DFT results

Calculations on WC-type molybdenum monophosphide with SCAN yield a D(E) averaged from about 0.4 eV below to about 0.4 eV above EF of 0.374 states/eV per atom.